1. monoclinic HfZrTi2Ni4Ge4 (#6), +1.12% shear, axes [010] and [001]: r2SCAN meta-GGA (remark: without LO-TO splitting) highest phonon wavenumber at q = 0 (without LO–TO splitting) 293 cm-1
2. tetragonal GdFe2Si2 (#139): r2SCAN meta-GGA (remark: doubtful; without LO-TO splitting) highest phonon wavenumber at q = 0 (without LO–TO splitting) 403 cm-1
3. Au6Pd (P4/mmm): EAM (force field) (remark: without LO-TO splitting) highest phonon wavenumber at q = 0 (without LO–TO splitting) 148 cm-1
4. cubic LiRh2Ga (#225): GGA-PBEsol (remark: without LO-TO splitting) highest phonon wavenumber at q = 0 (without LO–TO splitting) 454 cm-1
5. YIr2Ga2 (I4/mmm): MACE-MPA-0 (machine-learned potential) (remark: without LO-TO splitting) highest phonon wavenumber at q = 0 (without LO–TO splitting) 254 cm-1
6. Ru2TiMoSi4 (Pm): GGA-PBEsol (remark: without LO-TO splitting) highest phonon wavenumber at q = 0 (without LO–TO splitting) 481 cm-1
7. tetragonal CuPt4 (#87), -0.8% biaxial strain parallel to (001): PET-MAD-S 1.6 (machine-learned potential) (remark: without LO-TO splitting) highest phonon wavenumber at q = 0 (without LO–TO splitting) 182 cm-1
8. rhombohedral ordered AlP0.5Sb0.5 (#160), -3% biaxial strain parallel to (10-10): GGA-PBEsol (remark: without LO-TO splitting) highest phonon wavenumber at q = 0 (without LO–TO splitting) 437 cm-1
9. cubic Mg6GeO8 (#225): r2SCAN meta-GGA (remark: without LO-TO splitting) highest phonon wavenumber at q = 0 (without LO–TO splitting) 630 cm-1
10. trigonal SrMn2Cl6 (#162): HSE06 hybrid DFT (remark: without LO-TO splitting) highest phonon wavenumber at q = 0 (without LO–TO splitting) 250 cm-1
11. tetragonal Sc2PtAg (#123): PET-OMat-S (machine-learned potential) (remark: without LO-TO splitting) highest phonon wavenumber at q = 0 (without LO–TO splitting) 248 cm-1
12. hexagonal YSc2Al6 (#191): HSE06 hybrid DFT (remark: without LO-TO splitting) highest phonon wavenumber at q = 0 (without LO–TO splitting) 425 cm-1
13. orthorhombic Mo3Ir2Cu3 (#38): GGA-PBEsol (remark: without LO-TO splitting) highest phonon wavenumber at q = 0 (without LO–TO splitting) 241 cm-1
14. monoclinic KNaZnO2 (#15): GGA-PBEsol (remark: without LO-TO splitting) highest phonon wavenumber at q = 0 (without LO–TO splitting) 523 cm-1
15. orthorhombic Zr2AuAg (#47): HSE06 hybrid DFT (remark: doubtful: it relaxed to a cell whose proportions differ from the given one's by over 8%; without LO-TO splitting) highest phonon wavenumber at q = 0 (without LO–TO splitting) 193 cm-1
16. trigonal Cd2HgZn3Te6 (#156): MACE-MPA-0 (machine-learned potential) (remark: without LO-TO splitting) highest phonon wavenumber at q = 0 (without LO–TO splitting) 171 cm-1
17. tetragonal Ac2SeSBr2 (#115), +1% biaxial strain parallel to (001): GGA-PBEsol (remark: without LO-TO splitting) highest phonon wavenumber at q = 0 (without LO–TO splitting) 208 cm-1
18. tetragonal Mg2CdZnO4 (#121), +2.4% biaxial strain parallel to (001): GGA-PBEsol (remark: without LO-TO splitting) highest phonon wavenumber at q = 0 (without LO–TO splitting) 514 cm-1
19. tetragonal Ba2In2O5 (barium indate) (#121): r2SCAN meta-GGA (remark: without LO-TO splitting) highest phonon wavenumber at q = 0 (without LO–TO splitting) 696 cm-1
20. orthorhombic Sc2Se2Te (#71): PET-OMAD-S (machine-learned potential) (remark: without LO-TO splitting) highest phonon wavenumber at q = 0 (without LO–TO splitting) 251 cm-1
21. rhombohedral ordered ZnS0.4Te0.6 (#160): PET-OMat-S (machine-learned potential) (remark: without LO-TO splitting) highest phonon wavenumber at q = 0 (without LO–TO splitting) 303 cm-1
22. orthorhombic Ag2O3 (silver(III) oxide) (#43): r2SCAN meta-GGA (remark: without LO-TO splitting) highest phonon wavenumber at q = 0 (without LO–TO splitting) 578 cm-1
23. tetragonal Be2CdHgSe4 (#82): MACE-MPA-0+D3(BJ) (machine-learned potential) (remark: without LO-TO splitting) highest phonon wavenumber at q = 0 (without LO–TO splitting) 476 cm-1
24. tetragonal Cs2PbClBr5 (#107): HSE06 hybrid DFT (remark: without LO-TO splitting) highest phonon wavenumber at q = 0 (without LO–TO splitting) 240 cm-1